Calculated properties

When an In atom (neighbours O at 2.04, 2.05, 2.11 and 2.14 Å; nearest metal Ga at 3.35 Å; 4.82 Å from the defect) at an O vacancy (charge +1; the missing O was bonded to 3 Ga; nearest metals Ga at 1.9 Å, Ga at 2.1 Å, Ga at 2.3 Å, Ga at 3.3 Å and In at 3.4 Å) in amorphous In-Ga oxide (In:Ga = 1:1) is calculated with LAK on r2SCAN geometries (remark: a learned potential made the glass; the structure isn't a minimum in HSE06; it may ionize in a larger cell; this form is never the stable one in HSE06), the l = 0 component of the spin population in the atom's PAW augmentation sphere is 0.004 electrons, the α minus β p-electron population in the atom's PAW sphere is 0.002 electrons and the net spin of d character in the atom's projector augmented-wave sphere is 0.001 electrons.

When an O atom (neighbours Zn at 2.05 Å (which has 5 O), In at 2.10 Å (5 O), Zn at 2.14 Å (6 O), In at 2.45 Å (5 O); 2.91 Å from the defect) at an O vacancy (charge +1; the missing O was bonded to 3 In; nearest metals In at 1.8 Å, In at 2.3 Å, In at 2.4 Å, Ga at 2.9 Å and Ga at 3.5 Å) in InGaZnO₄ (amorphous, quench rate = 3 K/ps) is calculated with LAK on r2SCAN geometries (remark: a learned potential made the glass; it may ionize in a larger cell; this form is never the stable one in HSE06), the l = 0 component of the spin population in the atom's PAW augmentation sphere is 0.010 electrons and the α minus β p-electron population in the atom's PAW sphere is 0.079 electrons.

We ran r2SCAN meta-GGA on a Zn atom (neighbours O at 1.92, 1.98, 1.99 and 2.05 Å; H at 1.79 Å; nearest metal Ga at 2.96 Å; 1.79 Å from the defect) at interstitial H (charge 0; as H on metal; nearest metals Zn at 1.8 Å, Zn at 1.9 Å, Zn at 2.2 Å, Zn at 2.6 Å and Zn at 2.8 Å) in amorphous Ga-Zn oxide (Ga:Zn = 1:1) (remark: a learned potential made the glass; the structure isn't a minimum in HSE06; this form is never the stable one in HSE06) and found that its l = 0 component of the spin population in the atom's PAW augmentation sphere is -0.009 electrons, its α minus β p-electron population in the atom's PAW sphere is -0.001 electrons and its net spin of d character in the atom's projector augmented-wave sphere is 0.083 electrons.

We ran r2SCAN meta-GGA on an H atom (neighbours Zn at 1.68 Å (which has 3 O), Ga at 1.73 Å (3 O); nearest O at 2.58 and 2.83 Å) at an O vacancy holding one H (charge 0; as H on metal; the missing O was bonded to 2 Ga and 1 Zn; nearest metals Ga at 1.6 Å, Ga at 1.9 Å, Zn at 2.2 Å, Ga at 3.2 Å and Ga at 3.3 Å) in a-InGaZnO (In:Ga:Zn = 1:3:2) (remark: a learned potential made the glass; this form is never the stable one in HSE06) and found that its l = 0 component of the spin population in the atom's PAW augmentation sphere is 0.059 electrons.

When an O atom (neighbours Ga at 1.81 Å (which has 3 O), In at 2.07 Å (5 O), Zn at 2.07 Å (4 O); 4.4 Å from the defect) at an O vacancy holding one H (charge 0; as H on metal; the missing O was bonded to 1 In, 1 Ga and 1 Zn; nearest metals Ga at 1.8 Å, In at 2.1 Å, Zn at 2.5 Å, Ga at 2.9 Å and Zn at 3.1 Å) in amorphous In-Ga-Zn oxide (In:Ga:Zn = 1:2:1) is calculated with r2SCAN meta-GGA (remark: a learned potential made the glass; it may ionize in a larger cell; this form is never the stable one in HSE06), the l = 0 component of the spin population in the atom's PAW augmentation sphere is 0.004 electrons and the α minus β p-electron population in the atom's PAW sphere is 0.049 electrons.

When a Zn atom (neighbours O at 1.96, 1.98, 1.99 and 2.02 Å; nearest metal Zn at 2.91 Å; 2.9 Å from the defect) at interstitial H (charge 0; as H on metal; nearest metals Zn at 1.6 Å, Zn at 1.7 Å, Ga at 2.6 Å, Zn at 2.7 Å and Zn at 2.9 Å) in amorphous gallium-zinc oxide (1:2 Ga:Zn) is calculated with HSE06 on r2SCAN geometries (remark: a learned potential made the glass; the structure isn't a minimum in HSE06; this form is never the stable one in HSE06), the l = 0 component of the spin population in the atom's PAW augmentation sphere is -0.002 electrons, the α minus β p-electron population in the atom's PAW sphere is -0.003 electrons and the net spin of d character in the atom's projector augmented-wave sphere is 0.003 electrons.

We ran HSE06 on r2SCAN geometries on an H atom (neighbours Zn at 1.83 Å (which has 4 O), Zn at 1.88 Å (4 O); nearest O at 2.20 and 2.26 Å) with the most spin in its sphere at interstitial H (charge 0; as H on metal; nearest metals Zn at 1.8 Å, Zn at 1.9 Å, Zn at 2.6 Å, Ga at 2.6 Å and Zn at 3.0 Å) in a-InGaZnO (In:Ga:Zn = 2:1:3) (remark: a learned potential made the glass; the structure isn't a minimum in HSE06; this form is never the stable one in HSE06) and found that its l = 0 component of the spin population in the atom's PAW augmentation sphere is 0.262 electrons.

We ran HSE06 on r2SCAN geometries on an O atom (neighbours Zn at 1.91 Å (which has 4 O), Zn at 1.92 Å (3 O), Zn at 2.12 Å (5 O), Zn at 2.15 Å (5 O); 3.43 Å from the defect) at an O vacancy (charge +1; the missing O was bonded to 1 In and 3 Zn; nearest metals Zn at 1.9 Å, Zn at 2.0 Å, Zn at 2.4 Å, In at 2.6 Å and Zn at 3.1 Å) in amorphous indium-zinc oxide (1:3 In:Zn) (remark: a learned potential made the glass; it may ionize in a larger cell; this form is never the stable one in HSE06) and found that its l = 0 component of the spin population in the atom's PAW augmentation sphere is 0.003 electrons and its α minus β p-electron population in the atom's PAW sphere is 0.028 electrons.

When an H atom (neighbours Ga at 1.71 Å (which has 3 O), Ga at 1.74 Å (4 O); nearest O at 2.50 and 2.58 Å) at an O vacancy holding one H (charge 0; as H on metal; the missing O was bonded to 3 Ga; nearest metals Ga at 1.8 Å, Ga at 1.8 Å, Ga at 1.9 Å, Ga at 3.1 Å and Ga at 3.7 Å) in Ga₂O₃ in the amorphous state is calculated with r2SCAN meta-GGA (remark: a learned potential made the glass; this form is never the stable one in HSE06), the l = 0 component of the spin population in the atom's PAW augmentation sphere is 0.000 electrons.

We ran r2SCAN meta-GGA on a Zn atom (neighbours O at 1.94, 1.97, 2.00 and 2.14 Å; H at 1.97 Å; nearest metal Zn at 2.86 Å; 1.97 Å from the defect) at interstitial H (charge 0; as H on metal; nearest metals Zn at 1.8 Å, Zn at 2.0 Å, In at 2.2 Å, Zn at 3.1 Å and Zn at 3.1 Å) in amorphous indium-zinc oxide (1:2 In:Zn) (remark: a learned potential made the glass; the structure isn't a minimum in HSE06; this form is never the stable one in HSE06) and found that its l = 0 component of the spin population in the atom's PAW augmentation sphere is -0.007 electrons, its α minus β p-electron population in the atom's PAW sphere is -0.005 electrons and its net spin of d character in the atom's projector augmented-wave sphere is 0.028 electrons.

When a Zn atom (neighbours O at 1.91, 1.99, 2.04 and 2.18 Å; H at 1.73 Å; nearest metal Zn at 2.84 Å; 1.73 Å from the defect) at interstitial H (charge 0; as H on metal; nearest metals Zn at 1.7 Å, Zn at 1.8 Å, Zn at 2.9 Å, Zn at 3.2 Å and Zn at 3.2 Å) in amorphous indium-zinc oxide (1:5 In:Zn) is calculated with HSE06 on r2SCAN geometries (remark: a learned potential made the glass; this form is never the stable one in HSE06), the l = 0 component of the spin population in the atom's PAW augmentation sphere is -0.007 electrons, the α minus β p-electron population in the atom's PAW sphere is -0.006 electrons and the net spin of d character in the atom's projector augmented-wave sphere is 0.070 electrons.

We ran HSE06 on r2SCAN geometries on an In atom (neighbours O at 2.04, 2.06, 2.09, 2.21 and 2.42 Å; nearest metal Zn at 3.10 Å; 2.66 Å from the defect) at interstitial H (charge 0; as H on metal; nearest metals Zn at 1.7 Å, Zn at 2.3 Å, In at 2.7 Å, Ga at 2.7 Å and Zn at 3.0 Å) in a-InGaZnO (In:Ga:Zn = 1:1:2) (remark: a learned potential made the glass; this form is never the stable one in HSE06) and found that its l = 0 component of the spin population in the atom's PAW augmentation sphere is -0.003 electrons, its α minus β p-electron population in the atom's PAW sphere is -0.003 electrons and its net spin of d character in the atom's projector augmented-wave sphere is 0.001 electrons.

We ran HSE06 on r2SCAN geometries on an O atom (neighbours Ga at 1.85 Å (which has 4 O), Zn at 1.97 Å (4 O), Zn at 2.05 Å (4 O), Zn at 2.24 Å (4 O); H at 1.86 Å; 1.87 Å from the defect) at interstitial H (charge 0; as H on metal; nearest metals Zn at 1.8 Å, Zn at 2.3 Å, Zn at 2.3 Å, Ga at 2.3 Å and Ga at 2.5 Å) in a-InGaZnO (In:Ga:Zn = 4:1:1) (remark: a learned potential made the glass; the structure isn't a minimum in HSE06; this form is never the stable one in HSE06) and found that its l = 0 component of the spin population in the atom's PAW augmentation sphere is 0.009 electrons and its α minus β p-electron population in the atom's PAW sphere is 0.166 electrons.

When a Ga atom (neighbours O at 1.80, 1.82 and 1.86 Å; nearest metal Zn at 2.97 Å; 1.78 Å from the defect) at an O vacancy (charge +1; the missing O was bonded to 2 Ga and 1 Zn; nearest metals Ga at 1.7 Å, Ga at 1.8 Å, Zn at 2.2 Å, Zn at 3.0 Å and Ga at 3.0 Å) in amorphous gallium-zinc oxide (2:1 Ga:Zn) is calculated with r2SCAN meta-GGA (remark: a learned potential made the glass; this form is never the stable one in HSE06), the l = 0 component of the spin population in the atom's PAW augmentation sphere is 0.022 electrons, the α minus β p-electron population in the atom's PAW sphere is 0.032 electrons and the net spin of d character in the atom's projector augmented-wave sphere is 0.013 electrons.

We ran HSE06 on r2SCAN geometries on a Ga atom (neighbours O at 1.83, 1.85 and 1.86 Å; nearest metal Zn at 2.88 Å; 1.85 Å from the defect) with the most spin in its sphere at an O vacancy (charge +1; the missing O was bonded to 1 In, 1 Ga and 2 Zn; nearest metals Ga at 1.9 Å, Zn at 2.0 Å, Zn at 2.3 Å, In at 2.8 Å and Ga at 3.5 Å) in amorphous In-Ga-Zn oxide (In:Ga:Zn = 1:3:6) (remark: a learned potential made the glass; this form is never the stable one in HSE06) and found that its l = 0 component of the spin population in the atom's PAW augmentation sphere is 0.054 electrons, its α minus β p-electron population in the atom's PAW sphere is 0.078 electrons and its net spin of d character in the atom's projector augmented-wave sphere is 0.015 electrons.

We ran LAK on r2SCAN geometries on an O atom (neighbours In at 2.09 Å (which has 4 O), In at 2.21 Å (6 O), In at 2.26 Å (6 O), In at 2.27 Å (4 O); 2.47 Å from the defect) at an O vacancy (charge +1; the missing O was bonded to 2 In and 2 Zn; nearest metals Zn at 1.7 Å, In at 2.1 Å, Zn at 2.3 Å, In at 2.4 Å and In at 3.8 Å) in amorphous In-Ga-Zn oxide (In:Ga:Zn = 3:1:1) (remark: a learned potential made the glass; it may ionize in a larger cell; this form is never the stable one in HSE06) and found that its l = 0 component of the spin population in the atom's PAW augmentation sphere is 0.009 electrons and its α minus β p-electron population in the atom's PAW sphere is 0.069 electrons.

We ran LAK on r2SCAN geometries on an In atom (neighbours O at 2.07, 2.09, 2.12, 2.17 and 2.35 Å; nearest metal Zn at 2.95 Å; 4.14 Å from the defect) at an O vacancy (charge +1; the missing O was bonded to 4 In; nearest metals In at 1.9 Å, In at 2.1 Å, In at 2.1 Å, In at 2.5 Å and Zn at 3.2 Å) in a-InGaZnO (In:Ga:Zn = 5:1:3) (remark: a learned potential made the glass; the structure isn't a minimum in HSE06; it may ionize in a larger cell; this form is never the stable one in HSE06) and found that its l = 0 component of the spin population in the atom's PAW augmentation sphere is 0.003 electrons, its α minus β p-electron population in the atom's PAW sphere is 0.002 electrons and its net spin of d character in the atom's projector augmented-wave sphere is 0.001 electrons.

When a Zn atom (neighbours O at 1.95, 1.99, 2.03 and 2.06 Å; H at 1.72 Å; nearest metal Zn at 2.84 Å; 1.72 Å from the defect) at interstitial H (charge 0; as H on metal; nearest metals Zn at 1.7 Å, Zn at 1.9 Å, Zn at 2.7 Å, In at 3.0 Å and Zn at 3.1 Å) in a-InGaZnO (In:Ga:Zn = 3:1:2) is calculated with LAK on r2SCAN geometries (remark: a learned potential made the glass; the structure isn't a minimum in HSE06; this form is never the stable one in HSE06), the l = 0 component of the spin population in the atom's PAW augmentation sphere is 0.000 electrons, the α minus β p-electron population in the atom's PAW sphere is 0.005 electrons and the net spin of d character in the atom's projector augmented-wave sphere is 0.074 electrons.

We ran HSE06 on r2SCAN geometries on a Zn atom (neighbours O at 1.85, 2.02 and 2.07 Å; H at 1.67 Å; nearest metal Ga at 2.75 Å; 1.67 Å from the defect) at interstitial H (charge 0; as H on metal; nearest metals Zn at 1.7 Å, Zn at 1.8 Å, Zn at 3.1 Å, Zn at 3.3 Å and Ga at 3.3 Å) in amorphous gallium-zinc oxide (1:5 Ga:Zn) (remark: a learned potential made the glass; the structure isn't a minimum in HSE06; this form is never the stable one in HSE06) and found that its l = 0 component of the spin population in the atom's PAW augmentation sphere is 0.002 electrons, its α minus β p-electron population in the atom's PAW sphere is 0.022 electrons and its net spin of d character in the atom's projector augmented-wave sphere is 0.038 electrons.

When a Ga atom (neighbours O at 1.90, 1.91, 1.94 and 1.95 Å; nearest metal Ga at 2.66 Å; 2.36 Å from the defect) at an O vacancy (charge +1; the missing O was bonded to 3 Ga; nearest metals Ga at 1.9 Å, Ga at 2.1 Å, Ga at 2.4 Å, Ga at 2.4 Å and Ga at 3.2 Å) in amorphous gallium-zinc oxide (5:1 Ga:Zn) is calculated with r2SCAN meta-GGA (remark: a learned potential made the glass; this form is never the stable one in HSE06), the l = 0 component of the spin population in the atom's PAW augmentation sphere is 0.050 electrons, the α minus β p-electron population in the atom's PAW sphere is 0.059 electrons and the net spin of d character in the atom's projector augmented-wave sphere is 0.018 electrons.

When a Ga atom (neighbours O at 1.86, 1.95, 2.04 and 2.20 Å; nearest metal In at 2.90 Å; 1.87 Å from the defect) with the most spin in its sphere at an O vacancy holding one H (charge 0; as H on metal; the missing O was bonded to 2 In and 1 Ga; nearest metals In at 1.8 Å, Ga at 1.9 Å, In at 2.4 Å, Ga at 3.2 Å and Ga at 3.3 Å) in amorphous indium-gallium oxide (1:2 In:Ga) is calculated with HSE06 on r2SCAN geometries (remark: a learned potential made the glass; it may ionize in a larger cell; this form is never the stable one in HSE06), the l = 0 component of the spin population in the atom's PAW augmentation sphere is 0.134 electrons, the α minus β p-electron population in the atom's PAW sphere is 0.086 electrons and the net spin of d character in the atom's projector augmented-wave sphere is 0.005 electrons.

We ran r2SCAN meta-GGA on an O atom (neighbours Ga at 1.88 Å (which has 4 O), Ga at 2.00 Å (4 O), Ga at 2.01 Å (4 O); 1.76 Å from the defect) at an O vacancy holding one H (charge 0; as H on metal; the missing O was bonded to 3 Ga; nearest metals Ga at 1.7 Å, Ga at 1.9 Å, Ga at 2.2 Å, In at 3.1 Å and Ga at 3.4 Å) in amorphous indium-gallium oxide (1:5 In:Ga) (remark: a learned potential made the glass; this form is never the stable one in HSE06) and found that its l = 0 component of the spin population in the atom's PAW augmentation sphere is 0.011 electrons and its α minus β p-electron population in the atom's PAW sphere is 0.062 electrons.

We ran HSE06 on r2SCAN geometries on an O atom (neighbours Ga at 1.84 Å (which has 4 O), Zn at 1.95 Å (3 O), In at 2.10 Å (5 O); 2.49 Å from the defect) at an O vacancy holding two H (charge +1; as two H on metals; the missing O was bonded to 4 Zn; nearest metals Zn at 1.8 Å, Zn at 1.9 Å, Zn at 1.9 Å, Zn at 2.1 Å and Ga at 3.5 Å) in a-InGaZnO (In:Ga:Zn = 5:1:6) (remark: a learned potential made the glass; the structure isn't a minimum in HSE06; this form is never the stable one in HSE06) and found that its l = 0 component of the spin population in the atom's PAW augmentation sphere is 0.002 electrons and its α minus β p-electron population in the atom's PAW sphere is 0.031 electrons.

We ran HSE06 on r2SCAN geometries on an In atom (neighbours O at 2.09, 2.11, 2.13, 2.13 and 2.16 Å; nearest metal In at 3.28 Å; 4.83 Å from the defect) at an O vacancy (charge +1; the missing O was bonded to 1 In and 2 Zn; nearest metals In at 1.7 Å, Zn at 2.1 Å, Zn at 2.7 Å, In at 3.6 Å and In at 3.6 Å) in amorphous indium-zinc oxide (5:1 In:Zn) (remark: a learned potential made the glass; this form is never the stable one in HSE06) and found that its l = 0 component of the spin population in the atom's PAW augmentation sphere is 0.004 electrons, its α minus β p-electron population in the atom's PAW sphere is 0.003 electrons and its net spin of d character in the atom's projector augmented-wave sphere is 0.002 electrons.